Simulation summary

With DFT (r2SCAN), we obtain for V2MoRh3 (P4/mmm, no. 123) (remark: metallic, and in good metals electrons carry most of the heat) a B/G of 2.28, a longitudinal wave velocity of 6.43 km/s, a transverse acoustic velocity of 3.38 km/s, an average elastic wave velocity vm of 3.78 km/s, a Debye temperature of 470 K and a minimum lattice contribution to the thermal conductivity of 1.3 W m⁻¹ K⁻¹. Calculations on C13H10ClN3O3 (P-1, no. 2) with r2SCAN+rVV10 yield an atomic volume of 9.6 Å3/atom. With hybrid DFT (HSE06), we obtain for C7H11LaN10O6 (I212121) a calculated bandgap energy of 4.70 eV. With r2SCAN+rVV10, we obtain for Tl2ReCl5F (I4mm, no. 107) a mean Re spin magnetic moment including the spin polarization it induces of 3 μ_B. With DFT (r2SCAN), we obtain for RhPdZnSn (I-4m2, no. 119) a Vzz at the Rh nucleus of 3.37 ×10²¹ V/m², a Rh quadrupolar asymmetry parameter ηQ of 0.00, a Vzz at the Pd nucleus of 4.87 ×10²¹ V/m², a Pd quadrupolar asymmetry parameter ηQ of 0.00, a magnitude of CQ(Pd) of 77.7 MHz and a Pd NQR frequency ν_NQR (highest line) of 23.3 MHz. With r2SCAN+rVV10, we obtain for BaIrGeBi (P4/nmm, no. 129) a Fermi-level DOS projected onto Ba 5d orbitals (per eV per Ba atom) of 0.35, a Fermi-level DOS projected onto Ir 5d orbitals (per eV per Ir atom) of 0.15, a Fermi-level DOS projected onto Ge 4s orbitals (per eV per Ge atom) of 0.004, a Fermi-level DOS projected onto Ge 4p orbitals (per eV per Ge atom) of 0.16, a Fermi-level DOS projected onto Bi 6s orbitals (per eV per Bi atom) of 0.029 and a Fermi-level DOS projected onto Bi 6p orbitals (per eV per Bi atom) of 0.45. With r2SCAN+rVV10, we obtain for TlScSn2Br8 (P-1, no. 2) an E_f of -1.19 eV per atom. Calculations on Pr2PdGa12 (P4/nbm, no. 125) with DFT (r2SCAN) yield an E_f of -0.47 eV per atom. Calculations on Cs2Pt(IO3)6 (R-3, no. 148) with DFT (r2SCAN) yield an electron occupation of the 5p subshell per cesium atom of 6.0, a band center ε_5p − E_VBM of occupied Cs states of -5.65 eV, an electron occupation of the 5d subshell per platinum atom of 7.6, a band center ε_5d − E_VBM of occupied Pt states of -3.31 eV, an electron occupation of the 5p subshell per iodine atom of 2.3 and a band center ε_5p − E_VBM of occupied I states of -5.13 eV. Calculations on Na2Sn(CO3)(SO4) (P21/m) with DFT (r2SCAN) yield a Vzz at the C nucleus of 3.01 ×10²¹ V/m², a C quadrupolar asymmetry parameter ηQ of 0.42, a Vzz at the S nucleus of -1.32 ×10²¹ V/m², a S quadrupolar asymmetry parameter ηQ of 0.01, a magnitude of CQ(S) of 2.22 MHz and a S NQR frequency ν_NQR (highest line) of 1.11 MHz. Calculations on Sc2NiRh5B2 (P4/mbm, no. 127) with DFT (r2SCAN) yield an electron occupation of the 3d subshell per scandium atom of 1.7, an EF-referenced center of mass of the occupied Sc 3d partial DOS of -2.89 eV, an electron occupation of the 3d subshell per nickel atom of 8.6, an EF-referenced center of mass of the occupied Ni 3d partial DOS of -2.02 eV, an electron occupation of the 4d subshell per rhodium atom of 8.3 and an EF-referenced center of mass of the occupied Rh 4d partial DOS of -3.16 eV. Calculations on TlPu(CO3)2 (C2/c) with DFT (r2SCAN) yield an electron effective mass along [101] of 50 m₀. With DFT (r2SCAN), we obtain for ZrVGa (Pnma, no. 62) a shortest V–Ga bond length of 2.60 Å and a shortest Zr–Ga bond length of 2.80 Å. Calculations on CrRh4 (I4/m, no. 87) with DFT (r2SCAN) yield a N(EF) of 0.90 per eV per atom. With r2SCAN+U, we obtain for Fr2NaNiF6 (I4/mmm, no. 139) a Ni spin moment magnitude (with SOC) of 0.93 μ_B and a net spin magnetisation including spin-orbit coupling of 1.00 μB per formula unit. Calculations on BaCuF6 (R-3m) with DFT (r2SCAN) yield an E_f of -2.43 eV per atom.